Calculated properties

compound  space group  method  energy of formation [eV/atom]
ScGaTe₃  Cmc2₁  DFT-r2SCAN  -0.92